[PBEsol] Si: the Si(001) surface with 1 N and 1 H added, and 3 Si removed, structure da9979: E − E_start = -0.55 eV
[PBEsol] HfO2: polar orthorhombic HfO2 with 1 N added and 3 O removed, in charge state −1, structure 3a6e03: E − E_start = -0.55 eV